C adatom on Ru(0001) precovered with 5.9 I atoms per nm², A = 1.02 nm²
functional: r2SCAN+rVV10//rev-vdW-DF2
remark: the same calculation in rev-vdW-DF2 missed its lab check on clean surfaces
formation energy (against CH4(g) and H2(g)): 1.86 eV
change in adsorption energy from the clean surface (positive if weaker): 0.73 eV

GaN(0001) surface with 75% of the surface Ga sites terminated by NH2 and 25% by NH3, band of the torsion of NH2 bonded to Ga (the highest in wavenumber of 4 such; one mode per cell), simulation cell of 1.0 nm²
functional: rev-vdW-DF2
remark: the slab has an unscreened polarization field
harmonic wavenumber: 598 cm-1

SiBrI3* → SiBrI2* + I* on Si-terminated TiSi(210) (b < c < a)
functional: RPBE//rev-vdW-DF2
remark: not checked against measurements; an adsorbate has partly split
reaction energy (each species adsorbed separately): -0.66 eV

hydroxylated MgO(111) (bridging OH coverage 13.1 nm⁻²), reaction O-Mg(C5H5)* + H2O → O-Mg(OH)* + CpH (co-reactant's ligand exchange; following O-H* + MgCp2 → O-Mg(C5H5)* + CpH; the grafted Mg is bonded to one O and two OH of the surface), surface supercell of 0.91 nm²
functional: r2SCAN+rVV10
length of the new Mg-O bond in the product: 1.84 Å

clean Rh(111), S atom (in F3S; bonded to 3 F, and to Rh of the surface) of reacted SF6 (split into F3S (on Rh) and 3 × F (on Rh)), adsorption density 1.01 nm⁻²
functional: PBEsol ΔSCF on r2SCAN+rVV10 geometries
remark: not checked against measurements; other products may be lower
core-level S 2p3/2 binding-energy shift (relative to S bonded to 6 F in gaseous SF6, after adding the adsorbate-free surface's work function): -6.93 eV

an isolated pair of neutral Cu atoms, lowest electronic state found, head-on collision, by centre-of-mass energy
functional: scalar-relativistic r2SCAN
remark: not checked against measurements
distance of closest approach (at 1000 eV): 0.537 Å
distance of closest approach (at 3000 eV): 0.3831 Å

zinc blende Al0.75Sc0.25N with Si on 12.5% of the cation sites and compensating vacancies on 4.17% of the cation sites, stress-free, one quasi-random Al28Sc12Si6N48 cell
functional: r2SCAN+rVV10
mean Bader charge of Al: 2.49 e
mean Bader charge of Sc: 1.87 e
mean Bader charge of Si: 3.14 e
mean Bader charge of N: -2.31 e

amorphous SiO2 with a surface OH density of 4.1 nm⁻², etch step (*O)2Si(OH)2 + HF(g) → (*O)SiF(OH)2 + *OH (HF breaking the Si-O back bond; once the site has reacted with 1 H2O), Si site, reactant r(Si-O) = 1.61, 1.63, 1.63, 1.63 Å, rupture of the 1.63 Å bond, A_cell = 1.45 nm²
functional: transition-state theory on rev-vdW-DF2//r2SCAN+rVV10
remark: r2SCAN+rVV10 missed its lab check on barriers; one patch of a glass that a learned potential made; one site of one small amorphous model; the surface is metastable, as it has a lower form
log10 of the rate of crossing the barrier in s⁻¹ (from the gas at 1 Torr, per free site, 25 °C): -9.1
log10 of the rate of crossing the barrier in s⁻¹ (from the gas at 1 Torr, per free site, 250 °C): -4.3
log10 of the rate of crossing the barrier in s⁻¹ (from the gas at 1 Torr, per free site, 600 °C): -1.8
log10 of the rate constant of crossing the barrier in s⁻¹ (from the adsorbed state, 25 °C): -8.3
log10 of the rate constant of crossing the barrier in s⁻¹ (from the adsorbed state, 250 °C): 0.4
log10 of the rate constant of crossing the barrier in s⁻¹ (from the adsorbed state, 600 °C): 4.9